Simulation summary

formula, symmetry, system, functional, result
RhPd, R-3m, (0001) surface, RPBE, energy of hydrogen adsorption with the revised Perdew–Burke–Ernzerhof (RPBE) functional -0.22 eV; energy of oxygen adsorption with the revised Perdew–Burke–Ernzerhof (RPBE) functional 1.65 eV; difference in energy of adsorption (H minus O) at the GGA-RPBE level -1.87 eV
VPd3, Pm-3m, (111) surface, RPBE, energy of hydrogen adsorption with the revised Perdew–Burke–Ernzerhof (RPBE) functional -0.36 eV; energy of nitrogen adsorption with the revised Perdew–Burke–Ernzerhof (RPBE) functional -0.14 eV; difference in energy of adsorption (H minus N) at the GGA-RPBE level -0.227 eV